The (11-20) face of YScSe2 in R3m (9.6 Å thick layer) was studied in LDA, where its work function equals 3.49 eV.